First-principles data

wurtzite GaN with Sc on 33.3% of the cation sites ((0001) film at +1% biaxial strain, one quasi-random Ga32Sc16N48 cell) was studied in DFT (PBEsol) (remark: not checked against measurements), where its clamped static relative permittivity perpendicular to the c axis equals 11.48 and its c-axis static dielectric constant, strain-clamped equals 14.70.
wurtzite Ga0.75Sc0.25N containing 16.7 at.% boron relative to total cations (fully relaxed, single Ga28Sc12B8N48 SQS) was studied in DFT-LDA (remark: not checked against measurements), where its clamped static relative permittivity perpendicular to the c axis equals 11.68 and its c-axis static dielectric constant, strain-clamped equals 15.00.
Within HSE06 hybrid DFT, wurtzite GaN alloyed with Li and Si at 8.33% and 16.7% of the cation sites, respectively (fully relaxed, single Ga36Si8Li4N48 SQS) (remark: not checked against measurements) is found to have a clamped static relative permittivity perpendicular to the c axis of 9.44 and a c-axis static dielectric constant, strain-clamped of 10.11.
Within r2SCAN meta-GGA, wurtzite AlN alloyed with Mg and Ta at 16.7% and 8.33% of the cation sites, respectively (film orientation (0001), 0% biaxial strain, Al36Mg8Ta4N48 simulation cell, one quasi-random structure) (remark: not checked against measurements) is found to have a clamped static relative permittivity perpendicular to the c axis of 8.51 and a c-axis static dielectric constant, strain-clamped of 10.34.
Within r2SCAN meta-GGA, wurtzite AlN:In with 16.7% cation substitution and In columns running along the c axis (relaxed lattice, Al40In8N48 simulation cell) is found to have a clamped static relative permittivity perpendicular to the c axis of 8.44 and a c-axis static dielectric constant, strain-clamped of 9.93.
wurtzite ZnO with Mg on 33.3% of the cation sites ((0001) film at +2% biaxial strain, one quasi-random Zn32Mg16O48 cell) was studied in DFT-LDA (remark: not checked against measurements), where its clamped static relative permittivity perpendicular to the c axis equals 7.83 and its c-axis static dielectric constant, strain-clamped equals 9.21.
Within r2SCAN meta-GGA, wurtzite AlN alloyed with In and Y at 8.33% and 8.33% of the cation sites, respectively (fully relaxed, single Al40In4Y4N48 SQS) is found to have a clamped static relative permittivity perpendicular to the c axis of 8.82 and a c-axis static dielectric constant, strain-clamped of 10.48.
Within DFT (PBEsol), wurtzite AlN with Y on 8.33% of the cation sites, with the dopants filling adjacent basal planes in turn (stress-free, Al44Y4N48 cell) is found to have a clamped static relative permittivity perpendicular to the c axis of 9.11 and a c-axis static dielectric constant, strain-clamped of 10.47.
Within DFT (PBEsol), wurtzite Al0.67Sc0.33N containing 8.33 at.% yttrium relative to total cations (film orientation (0001), +1% biaxial strain, Al28Sc16Y4N48 simulation cell, one quasi-random structure) (remark: not checked against measurements) is found to have a clamped static relative permittivity perpendicular to the c axis of 10.77 and a c-axis static dielectric constant, strain-clamped of 16.20.
wurtzite AlN with Sc on 33.3% of the cation sites, with the dopants filling adjacent basal planes in turn (stress-free, Al32Sc16N48 cell) was studied in r2SCAN meta-GGA, where its clamped static relative permittivity perpendicular to the c axis equals 9.75 and its c-axis static dielectric constant, strain-clamped equals 11.01.
Within DFT-LDA, wurtzite AlN alloyed with Ga and Lu at 8.33% and 8.33% of the cation sites, respectively (fully relaxed, single Al40Ga4Lu4N48 SQS) is found to have a clamped static relative permittivity perpendicular to the c axis of 8.67 and a c-axis static dielectric constant, strain-clamped of 10.25.
wurtzite ZnO alloyed with Li and In at 4.17% and 4.17% of the cation sites, respectively (fully relaxed, single Zn44Li2In2O48 SQS) was studied in HSE06 hybrid DFT (remark: not checked against measurements), where its clamped static relative permittivity perpendicular to the c axis equals 8.25 and its c-axis static dielectric constant, strain-clamped equals 9.31.
Within DFT-LDA, wurtzite AlN containing 25 at.% lanthanum relative to total cations (fully relaxed, single Al36La12N48 SQS) is found to have a clamped static relative permittivity perpendicular to the c axis of 13.91 and a c-axis static dielectric constant, strain-clamped of 16.00.
wurtzite AlN doped with Si (6.25% of cation sites), charge-compensated by cation vacancies (2.08% of cation sites) (fully relaxed, single Al44Si3N48 SQS) was studied in r²SCAN+rVV10, where its clamped static relative permittivity perpendicular to the c axis equals 7.92 and its c-axis static dielectric constant, strain-clamped equals 9.31.
wurtzite AlN alloyed with Mg and Zr at 8.33% and 8.33% of the cation sites, respectively (film orientation (0001), +2% biaxial strain, Al40Mg4Zr4N48 simulation cell, one quasi-random structure) was studied in r²SCAN+rVV10 (remark: not checked against measurements), where its clamped static relative permittivity perpendicular to the c axis equals 8.93 and its c-axis static dielectric constant, strain-clamped equals 11.93.
wurtzite AlN alloyed with Mg and Ti at 16.7% and 16.7% of the cation sites, respectively (film orientation (0001), +2% biaxial strain, Al32Mg8Ti8N48 simulation cell, one quasi-random structure) was studied in r2SCAN meta-GGA (remark: not checked against measurements), where its clamped static relative permittivity perpendicular to the c axis equals 9.72 and its c-axis static dielectric constant, strain-clamped equals 12.79.
wurtzite GaN with Be on 16.7% of the cation sites and Si on 16.7% of the cation sites (stress-free, one quasi-random Ga32Be8Si8N48 cell) was studied in DFT-LDA (remark: not checked against measurements), where its clamped static relative permittivity perpendicular to the c axis equals 10.05 and its c-axis static dielectric constant, strain-clamped equals 10.96.
wurtzite GaN co-doped with Mg on 2.08% of cation sites and O on 2.08% of anion sites (fully relaxed, single Ga47MgN47O SQS) was studied in HSE06 hybrid DFT (remark: not checked against measurements), where its clamped static relative permittivity perpendicular to the c axis equals 9.24 and its c-axis static dielectric constant, strain-clamped equals 10.31.
Within r2SCAN meta-GGA, wurtzite GaN containing 16.7 at.% indium relative to total cations (fully relaxed, single Ga40In8N48 SQS) (remark: not checked against measurements) is found to have a clamped static relative permittivity perpendicular to the c axis of 10.18 and a c-axis static dielectric constant, strain-clamped of 11.30.
wurtzite Al0.67Sc0.33N containing 8.33 at.% lutetium relative to total cations (fully relaxed, single Al28Sc16Lu4N48 SQS) was studied in HSE06 hybrid DFT, where its clamped static relative permittivity perpendicular to the c axis equals 9.60 and its c-axis static dielectric constant, strain-clamped equals 13.50.
Within DFT (PBEsol), wurtzite AlN with Sr on 12.5% of the cation sites and Sn on 12.5% of the cation sites (stress-free, one quasi-random Al36Sr6Sn6N48 cell) is found to have a clamped static relative permittivity perpendicular to the c axis of 10.34 and a c-axis static dielectric constant, strain-clamped of 11.54.
Within r2SCAN meta-GGA, wurtzite Al0.67Sc0.33N with Zn on 8.33% of the cation sites and Si on 8.33% of the cation sites (stress-free, one quasi-random Al24Sc16Si4Zn4N48 cell) is found to have a clamped static relative permittivity perpendicular to the c axis of 9.93 and a c-axis static dielectric constant, strain-clamped of 13.75.
wurtzite AlN alloyed with Mg and Ti at 8.33% and 8.33% of the cation sites, respectively (film orientation (0001), -3% biaxial strain, Al40Mg4Ti4N48 simulation cell, one quasi-random structure) was studied in DFT (PBEsol) (remark: not checked against measurements), where its clamped static relative permittivity perpendicular to the c axis equals 8.75 and its c-axis static dielectric constant, strain-clamped equals 10.76.
wurtzite GaN containing 8.33 at.% yttrium relative to total cations (fully relaxed, single Ga44Y4N48 SQS) was studied in r2SCAN meta-GGA (remark: not checked against measurements), where its clamped static relative permittivity perpendicular to the c axis equals 10.19 and its c-axis static dielectric constant, strain-clamped equals 11.67.